First-principles data

An In atom (bonded to 5 O; 3.75 Å from the defect) at an O vacancy (charge 0; the missing O was bonded to 3 In and 1 Ga; nearest metals In at 1.6 Å, In at 2.2 Å, In at 2.5 Å, Ga at 2.6 Å and Zn at 3.4 Å) in low-density a-InGaZnO4 (ρ = 4.75 g/cm³) was studied in HSE06 on r²SCAN geometries (remark: such values missed their lab check, which had only other elements; a learned potential made the glass), where its ¹¹⁵In NMR quadrupolar coupling parameter C_Q equals 280 MHz.